Simulation summary

- RuCu2Al4 (Cmmm): DFT (PBEsol) mean atomic volume 14.2 Å³/atom
- Pb5SrTe6 (C2/m), ε_biax = -3% in the (001) plane: DFT (r2SCAN) mean atomic volume 34.5 Å³/atom
- S4SiY5 (I4/m): hybrid DFT (HSE06) calculated bandgap 0.00 eV
- CoGe2 (C2/m): DFT (r2SCAN) enthalpy of formation 0.02 eV/atom
- In3Al2PSb4 (C2), +3% biaxial strain in the (001) plane, other dimensions held: DFT (r2SCAN) electron band mass 0.04 m_e
- Al3N2P (Cmc21), in the Ga3N2P lattice: hybrid DFT (HSE06) ⟨dNN⟩ 2.022 Å, mean radius of the first coordination shell around the aluminum site 1.962 Å
- ZnInGaSe2Te2 (C2): HSE03 calculated bandgap 1.53 eV
- CuPtCo2O4 (P2/m): DFT (r2SCAN) a-axis lattice constant 4.889 Å, lattice constant b 2.806 Å, c-axis length 6.077 Å, crystal density 9.111 g/cc, ⟨dNN⟩ 1.905 Å, lattice parameter β (conventional cell) 105.7 °
- Co6MoTi (P-6m2), at 16 gigapascals: DFT (r2SCAN) relative volume variation -5.239 %
- ZnAl2O4 spinel (Fd-3m), +3% shear strain between [001] and [110]: hybrid DFT (HSE06) calculated bandgap 5.81 eV
- C4H16B5NO11 (P1), -1.5% biaxial strain in the (001) plane: HSE12 calculated bandgap 7.75 eV
- Al2C3Ti5 MAX phase: DFT (r2SCAN) mean atomic volume 13.1 Å³/atom